DFT results

lone Co atom adsorbed on Au(111) with both in-plane lattice constants expanded by 3% | RPBE (remark: not checked against measurements) | activation energy for adatom hopping along the easiest direction 0.071 eV | adatom–surface atom exchange barrier, E<sub>ex</sub> 0.167 eV
individual Si atom on the (110) surface of Cu | RPBE (remark: the same calculation in r2SCAN+rVV10 missed its lab check on barriers) | activation energy for adatom hopping along the easiest direction 0.315 eV | E<sub>d</sub> (hopping, second easiest direction) 1.433 eV | adatom–surface atom exchange barrier, E<sub>ex</sub> 0.279 eV
a single Al adatom on Al(111) with W in a quarter of its top layer | r2SCAN+rVV10 in VASP (remark: not checked against measurements; the added element's arrangement is assumed) | activation energy for adatom hopping along the easiest direction 0.672 eV